Simulation summary

Q: What does PET-OMat-S+D3(BJ) (machine-learned potential) give for HfZrSn2S8 in P2/m (+2.25% shear strain between [100] and [010])?
A: The E_strained − E_unstrained is 1.358 meV atom⁻¹ and the σ_shear is 0.869 GPa.

Q: What does HSE06 give for CoNi2Ga in P4/mmm (-1% biaxial strain in the (001) plane)?
A: The theoretical E_gap is 0.00 eV.

Task: estimate the AM05 result for AgCd2AlSe4 in P1 (P1 order with 50% unlike pairs).
Answer: theoretical E_gap 0.23 eV

Task: estimate the r²SCAN result for Ge₆HfPt₆ in P6/mmm (constrained to the HfCo₆Ge₆ lattice).
Answer: ⟨d_NN⟩ 2.414 Å and avg. NN distance at the Pt site (10 neighbors) 2.485 Å